Computed values

- amorphous SiO$_2$ surface with an OH density of 4.1 nm⁻², dicarbonyl(cyclopentadienyl)cobalt adsorbed on a full inhibitor layer of bis(dimethylamino)dimethylsilane (bound by SiMe2(NMe2)2 + H* → SiC4H12N* + C2H7N; 2.1 per nm²), 1.45 nm² cell: optB88-vdW//r²SCAN+rVV10 (remark: not checked against measurements; one patch of a glass that a learned potential made; the slab has a lower form) adsorption energy for molecular (undissociated) adsorption, negative if favourable -0.85 eV
- amorphous HfO$_2$ surface with an OH density of 6.7 nm⁻², reaction C2H6ClOSi* + H* → C2H7ClOSi at a full inhibitor layer of dichlorodimethylsilane (bound by SiMe2Cl2 + H* → SiC2H6Cl* + HCl; 3.3 per nm²), 1.19 nm² cell: transition-state theory on r²SCAN+rVV10 (remark: this method missed its lab check on layers' densities and losses; one patch of a glass that a learned potential made; the loss may only thin the layer; the saddle may be that of another motion) log10 of the net turnover frequency in s⁻¹ at 150 °C, neglecting competing reactions 1.8, log10 of the net turnover frequency in s⁻¹ at 250 °C, neglecting competing reactions 5.2, log10 of the net turnover frequency in s⁻¹ at 350 °C, neglecting competing reactions 7.2, log10 of the net turnover frequency in s⁻¹ at 450 °C, neglecting competing reactions 8.3
- bare W(110), reaction [C4H10Si]H* + Hf(NMe2)4 → [C4H10Si]Hf(NMe2)3* + HNMe2 (Hf(NMe2)4 = tetrakis(dimethylamido)hafnium) at a full inhibitor layer of butylsilane (bound by SiH3(nBu) → SiC4H11* + ½ H2; 4.7 per nm²), 1.48 nm² cell, gas at 10 Pa: transition-state theory on optB88-vdW//r²SCAN+rVV10 (remark: not checked against measurements; from a constrained structure, not a true saddle; the final products' energy is unknown; with estimated vibrations) log10 of the net turnover frequency in s⁻¹ at 150 °C, neglecting competing reactions -56.9, log10 of the net turnover frequency in s⁻¹ at 250 °C, neglecting competing reactions -47.3, log10 of the net turnover frequency in s⁻¹ at 350 °C, neglecting competing reactions -40.8
- pristine TiN(100), reaction CCTBA → Co2(CO)5(C6H10)* + CO* (CCTBA = dicobalt hexacarbonyl tert-butylacetylene) at a full inhibitor layer of aniline (bound by aniline → C6H6N* + ½ H2; 4.5 per nm²), 1.78 nm² cell, gas at 10 Pa: transition-state theory on r²SCAN+rVV10 (remark: not checked against measurements; from a constrained structure, not a true saddle; the final products' energy is unknown; with estimated vibrations) log10 of the net turnover frequency in s⁻¹ at 150 °C, neglecting competing reactions -56.0, log10 of the net turnover frequency in s⁻¹ at 250 °C, neglecting competing reactions -45.7, log10 of the net turnover frequency in s⁻¹ at 350 °C, neglecting competing reactions -38.7
- bare (0001) face of ruthenium, reaction Ru(EtCp)2 → C14H17Ru* + H* (by C-H scission; Ru(EtCp)2 = bis(ethylcyclopentadienyl)ruthenium) at a full inhibitor layer of (tert-butyl)(dimethylamino)dimethylsilane (bound by SiMe2(tBu)(NMe2) → SiC8H20N* + ½ H2; 1.9 per nm²), 1.57 nm² cell: r²SCAN+rVV10 (remark: not checked against measurements; an unconfirmed saddle; the inhibitors move aside, over an unknown barrier) energy of the transition state with respect to the separated reactants 1.10 eV, activation energy E$_a$ referenced to the adsorbed state 1.96 eV, ΔE$_{TS}$, inhibited minus uninhibited surface, each at its best site 3.39 eV
- bare (111) face of copper, reaction CoCp(CO)2 → Co(C5H5)(CO)* + CO* (CoCp(CO)2 = dicarbonyl(cyclopentadienyl)cobalt) at a full inhibitor layer of acetylacetone (enol) (bound by Hacac → C5H7O2* + ½ H2; 2.7 per nm²), less one molecule per cell,, 1.48 nm² cell: r²SCAN+rVV10 (remark: not checked against measurements; the inhibitors move aside, over an unknown barrier) reaction energy with the products still adsorbed, referenced to the separated reactants -1.45 eV